Computed values

## Co₂Ge (space group Cmcm)
r²SCAN results
ΔHf: 0.08 eV atom⁻¹

## tetragonal Na₃S₄Sb
r²SCAN results
D_calc: 2.84 g/cm³
energy relative to competing phases: -15 meV/atom
cohesive energy Ec: 3.14 eV atom⁻¹

## orthorhombic CsSnBr3 (space group Pnma)
HSE06+D3 results
calculated electronic band gap: 1.22 eV

## NaCr₄Tc(CO)₂₀(C₂HNF₂)₃(CN)F₂ (space group P1)
r2SCAN+rVV10 results
calculated electronic band gap: 1.02 eV

## KBiTe2 (space group R-3m)
r²SCAN results
volume per atom: 37.2 Å^3/atom

## BPd₆Y₂ (space group Fm3̄m), (111) facet
r²SCAN results
surface energy σ: 1.23 J/m2

## Ni₂O₁₂Pd₅ (space group P2/m)
r2SCAN+U results
G: 47 GPa
modulus of elasticity: 119 GPa

## Al₂IrTa₃ (space group P6/mmm), (112̄0) facet
r²SCAN results
surface energy σ: 2.46 J/m2

## KS₂Sc (space group R3̄m)
r²SCAN results
G: 35 GPa
modulus of elasticity: 86 GPa

## CsRbS₄Sm₂ (space group Pmma)
r²SCAN results
volume per atom: 29.6 Å^3/atom

## Nd₆Pt₂₃U₁₂ (space group P3̄)
r²SCAN results
remark: 4f moments left out
largest atomic magnetic moment: 2.23 μ_B
magnetization: 0.41 T
magnitude of the spin polarization at the Fermi level: 48 %
energetic preference for ferromagnetism over the lowest-lying alternative ordering: 12 meV per magnetic atom

## AgF₇Rh₂ (space group Imma), (100) facet
r²SCAN results
remark: perhaps lowered by a distortion
surface energy σ: 0.74 J/m2

## GaIn₃Se₃ (space group Pnnm), (011) facet
r2SCAN+rVV10 results
surface energy σ: 0.46 J/m2

## As₂Mg₂Sn₇Te₈ (space group R3̄m)
r²SCAN results
magnetization M: 0.00 μB/atom

## Ca₇Cd₄Sb₄Te₅ (space group R3̄m), neutral V_Te center, Te-rich growth conditions
r2SCAN+rVV10 results
formation energy: 4.63 eV

## Ba3V6O17(O2) (space group P1)
r²SCAN results
calculated direct gap Eg^dir: 2.22 eV

## Ti5AlGeSi8 (space group Amm2)
r²SCAN results
ΔHf: -0.53 eV atom⁻¹

## CdSe₂ (space group Pnnm)
r2SCANh results
calculated direct gap Eg^dir: 1.34 eV
calculated SOC-corrected band gap: 0.93 eV
D_calc: 5.90 g/cm³
energy relative to competing phases: 79 meV/atom

## CrO₄V₂ (space group I4₁/amd)
r²SCAN results
volume per atom: 10.4 Å^3/atom

## AlAu₆Ta₂ (space group C2/m), compare: mixture
RPBE results
V_RPBE: 17.81 Å^3/atom
RPBE enthalpy of formation ΔHf at 0 K: -0.136 eV atom⁻¹

## Pt₃V (space group P6₃/mmc)
r²SCAN results
G: 76 GPa
modulus of elasticity: 208 GPa

## HgTe (space group Pa-3)
r2SCAN+rVV10 results
magnetization M: 0.00 μB/atom

## TiAl3 (space group I4/mmm), (114) surface
r²SCAN results
surface energy σ: 1.76 J/m2

## AlB₄TiV₂ (space group P6₃/mmc)
PBEsol results
magnetization M: 0.00 μB/atom

## SmCo2P2 (space group Pnma)
r²SCAN results
D_calc: 7.29 g/cm³
energy relative to competing phases: 41 meV/atom
density of states at the Fermi energy: 0.57 per eV per atom

## As₄CoFe₄ (space group Cm)
r²SCAN results
magnetization M: 1.16 μB/atom

## CaGe₃Pd (space group Pm3̄n)
PBEsol results
magnetization M: 0.00 μB/atom

## Mo₂O₁₄Ta₂W (space group P1̄), (001) facet
band alignment in G0W0 (on r2SCAN's bands) results
G₀W₀ ionisation potential (IP): 9.76 eV
E_vac − E_CBM (G0W0, most stable face): 6.12 eV

## AgS₄SiTlZn (space group I4̄), (112) facet
r2SCAN+rVV10 results
surface energy σ: 0.47 J/m2

## C₃ScTa₂ (space group R3m), (101̄7) facet
the study of adsorption in BEEF-vdW (on RPBE's structures) results
BEEF-vdW ensemble uncertainty in the H adsorption energy: 0.10 eV

## O₄RuTi (space group Cmmm), (010) facet
r²SCAN results
surface energy σ: 0.88 J/m2

## Ag₂₃As₇HgO₃₂S (space group C2)
r²SCAN results
volume per atom: 14.7 Å^3/atom